DFT results

compound; symmetry; theory; mixing enthalpy with respect to Pnma MgB4 and Pnma CaB4 [meV/atom]
Ca3MgB16; Pm; r²SCAN; 13.03